Calculated properties

crystal, space group, system, theory, result
tetragonal SrFeCO2, #123, under biaxial strain of -2.4% in the (100) plane, DFT-PBEsol, magnetic moment 0.3 μ_B/atom
trigonal ScGaAl2N4, #156, -, PET-MAD-S 1.6 (machine-learned potential), K0 181 GPa
orthorhombic NiZn3Ge2O8, #26, -, PBE+U, largest single-site spin moment (m_max) 1.800 μ_B
Mn2FePt, P4/mmm, -, LAK, magnetic moment 2.6 μ_B/atom